DFT results

Q: What does HSE06 on r2SCAN geometries give for an O atom (bonded to 1 Ga and 3 Zn at 1.89 to 2.11 Å) in amorphous InGaZnO_x (In/Ga/Zn molar ratio 3/1/2) (defect-free, quenched sample 6) (remark: such values missed their lab check; a learned potential made the glass)?
A: The NQCC C_Q for ¹⁷O is -1.99 MHz.

Task: estimate the r2SCAN ΔSCF on r2SCAN+rVV10 geometries result for a Si atom (in C2H8NOSi; bonded to H, O and N, and to O of the surface) of the adsorbed product of the step O-SiH(NMe2)2* + H2O → O-SiH(NMe2)(OH)* + HNMe2 (earlier: SiH(NMe2)3 binds at O-H and loses NMe2 as HNMe2) on α-cristobalite SiO2(101) with 4.9 single silanols per nm² (coverage 0.61 per nm²) (remark: not checked against measurements; the product may have lower forms).
Answer: core-level Si 2p3/2 binding-energy shift (relative to Si bonded to H and 3 N in gaseous SiH(NMe2)3) 1.41 eV, initial-state part of the Si 2p3/2 shift (relative to Si bonded to H and 3 N in gaseous SiH(NMe2)3) 1.57 eV and final-state (screening) part of the Si 2p3/2 shift (relative to Si bonded to H and 3 N in gaseous SiH(NMe2)3) -0.16 eV

Task: estimate the HSE06-D3(BJ)//r2SCAN+rVV10 result for the etch step H(g) → H (on its neighbour Ge), with the surface's Ge-Ge parted (the first reaction of H• near the Ge-Ge back bond of (*Ge)2(*GeCl)GeCl) on Ge(100)-(2×1) surface with every surface dimer terminated by one Cl per atom (1.28 nm² cell) (remark: not checked against measurements).
Answer: reactant adsorption energy before reaction (negative means binding) -0.02 eV and energy change from the separated reactants to the product -0.98 eV

Q: What does harmonic transition-state theory on r2SCAN+rVV10//rev-vdW-DF2 give for CH$_{2}$CHCH* dissociation to CH$_{2}$CHC* + H* at the (111) surface of rhodium (remark: the same calculation in rev-vdW-DF2 missed its lab check on barriers; the slab's lower magnetic state isn't used)?
A: The log10 k$_{fwd}$ (s⁻¹) at 200 °C is 10.9, the log10 k$_{fwd}$ (s⁻¹) at 300 °C is 11.3, the log10 k$_{fwd}$ (s⁻¹) at 400 °C is 11.5 and the log10 k$_{b}$ (s⁻¹ per site, unit coverages) at 300 °C is 8.1.

Task: estimate the CCSD(T)//ωB97X-D3(BJ) result for the gas-phase dissociative electron attachment e⁻ + GaHBr2 → GaHBr + Br⁻ (remark: not checked against measurements).
Answer: minimum energy thermochemically required for the reaction at 0 K 0.48 eV

Q: What does LC-ωPBE-D3(BJ)/SMD//B3LYP-D4 give for the Si–H bond-breaking reaction of Si(GeH$_{3}$)$_{2}$F–H, a cluster model for SiGe, with HF$_{2}$⁻(aq) (3 further explicit waters, etchant at 1 mol/L, associative path) (remark: this method missed its lab check; B3LYP-D4 and ωB97M-V disagree, so the saddle may be misplaced)?
A: The Δ‡G at 25 °C (greatest increase from the reactants or any preceding local minimum) is 75.3 kJ mol⁻¹ and the log10 of the reaction rate per bond in 1/s from the Eyring equation at 25 °C with 1 M etchant is -0.4.

Q: What does r2SCAN meta-GGA give for a Zn atom (bonded to 4 O; 2.50 Å from the defect) at interstitial H (charge +1; as a hydroxyl; nearest metals Zn at 2.4 Å, Zn at 2.5 Å, Zn at 2.6 Å, In at 2.7 Å and Zn at 2.9 Å) in a-InGaZnO$_{4}$ (remark: not checked against measurements; a learned potential made the glass; includes a lasting rearrangement of the glass; without the cell's charged background, about 0.2 eV higher per unit of positive charge; with the core hole its sign may differ)?
A: The initial-state zinc 1s core-electron binding energy minus its mean value in the film without defects is 0.28 eV and the initial-state contribution to the Zn 1s binding energy shift, referenced to the same atom with no defect present is 0.24 eV.

Q: What does r2SCAN+rVV10 give for the etch step (*N)2(*NH)Si(OH) + HCl(g) → (*N)2(*NH)SiCl + H2O(g) (HCl replacing OH) on β-Si$_{3}$N$_{4}$(0001) surface with 6.0 OH groups and 6.0 NH groups per nm² (1.50 nm² cell) (remark: the surface is metastable, as it has a lower form)?
A: The change in outward dipole moment per cell from the initial surface to the transition state is 0.10 e Å and the outward surface dipole change per cell from before to after the step, with any gas-phase product removed is 0.04 e Å.